the gas-phase reaction Si(CH3)2(N(CH3)2)2 + SiH(OSiH3)3 → SiH(CH3)2(N(CH3)2) + Si(OSiH3)3(N(CH3)2) (second reactant: a molecular model of a hydride; surface modeled: silica) was studied in transition-state theory with Eckart tunneling on ωB97M-V//ωB97X-D3(BJ) (remark: not checked against measurements), where its common logarithm of the limiting high-pressure reaction probability per collision at 100 °C equals -21.9, its common logarithm of the limiting high-pressure reaction probability per collision at 200 °C equals -19.0, its common logarithm of the limiting high-pressure reaction probability per collision at 300 °C equals -17.0 and its common logarithm of the limiting high-pressure reaction probability per collision at 400 °C equals -15.6. substitutional W at the Ir site 4.4 Å below the Al/Ir-terminated IrAl(110) surface was studied in rev-vdW-DF2, where its height of the tungsten atom over the uppermost atoms of the pristine surface equals -4.37 angstrom, its off-center displacement of W equals 0.06 angstrom, its minimum W–Al interatomic distance equals 2.62 angstrom, its minimum W–Ir interatomic distance equals 2.99 angstrom, its net Bader charge of W equals -1.38 e and its largest shift in a host atom's position equals 0.07 angstrom. The reaction [C6H6N]* + MoCl5 → Cl* + [C6H6N]MoCl4 at a full inhibitor layer of aniline (bound by aniline + OH* → C6H6N* + H2O; 2.7 per nm²) on amorphous MoO3 with an OH density of 4.1 nm⁻², as a model of native Mo oxide (1.46 nm² cell, gas at 10 Pa) was studied in transition-state theory on r2SCAN+rVV10 (remark: not checked against measurements; a structure isn't fully relaxed; from a constrained structure, not a true saddle; one patch of a glass that a learned potential made; with estimated vibrations), where its log10 of the net rate per site in s⁻¹ at 250 °C, ignoring competing reactions equals -4.4, its log10 of the net rate per site in s⁻¹ at 400 °C, ignoring competing reactions equals -3.5 and its log10 of the net rate per site in s⁻¹ at 550 °C, ignoring competing reactions equals -2.9. wurtzite ZnO with Ga on 8.33% of the cation sites and compensating vacancies on 4.17% of the cation sites (stress-free, one quasi-random Zn42Ga4O48 cell) was studied in r2SCAN+rVV10 (remark: not checked against measurements), where its static relative permittivity ε_r normal to c at constant strain equals 8.69 and its low-frequency dielectric constant for E ∥ c, clamped cell equals 9.94. An O atom (bonded to 1 Ga and 2 Zn; to 1 In, 1 Ga and 2 Zn without the defect; 3.36 Å from the defect) at an O vacancy (charge +2; the missing O was bonded to 1 In, 1 Ga and 1 Zn; nearest metals In at 2.2 Å, Ga at 2.4 Å, Zn at 2.7 Å, Zn at 2.8 Å and In at 3.2 Å) in amorphous InGaZnO4 was studied in HSE06 on r2SCAN geometries (remark: such values missed their lab check; a learned potential made the glass), where its ¹⁷O QCC (C_Q) equals 5.42 MHz. Within PBE0-D3(BJ)//ωB97X-D3(BJ), the initial complex formed between Pt(CH3)2 and HCl in the gas phase before the oxidative-addition step that yields PtH(CH3)2Cl (singlet) (remark: not checked against measurements) is found to have a H(298 K) − ΣH(free reactants, 298 K) of -33.3 kJ/mol. gaseous Hf(NCO)2 (name: bis(isocyanato)hafnium) was studied in ωB97M-V without VV10//ωB97X-D3(BJ) (remark: not checked against measurements), where its static electronic polarizability (α_xx + α_yy + α_zz)/3 equals 16.7 Å³. cyclo[CCCH2CHCCHCH2CH]* → cyclo[CCCH2CHCCCH2CH]* + H* on Ir(111) was studied in rev-vdW-DF2 (remark: not checked against measurements), where its surface reaction energy ΔE, each adsorbate in its own cell equals -0.10 eV. gaseous CoF(OH)⁺ (quintet, cation of: fluoro(hydroxo)cobalt) was studied in ωB97X-D3(BJ), where its Co–F separation equals 1.676 angstrom, its Co–O separation equals 1.666 angstrom and its θ_F-Co-O equals 180 °. The extrinsic-type stacking fault on the (111) plane of Ru in Fm-3m, no. 225 was studied in PBEsol on r2SCAN geometries (remark: not checked against measurements), where its planar fault energy equals -408 mJ/m². the gas-phase dissociation InH3(NHMe2)⁻ (in loosely held pieces) → InH2(NHMe2) + H⁻ was studied in ωB97M-V//ωB97X-D3(BJ) (remark: not checked against measurements; the ion is at best metastable; a dipole-bound anion wouldn't show in this basis), where its energy of dissociation at 0 K equals 2.34 eV. Within r2SCAN on HSE06 geometries, a Fe dopant on an Al site in α-Al2O3 (charge +1, spin 1, about C1 symmetry, nucleus: O with 3 Al at 1.88 to 2.01 Å and 1 Fe at 1.92 Å, 1.92 Å from the atom with the most spin) is found to have an oxygen-17 quadrupole coupling constant (QCC) of -3.91 MHz and a Voronoi atomic spin population ρ of -0.014 electrons.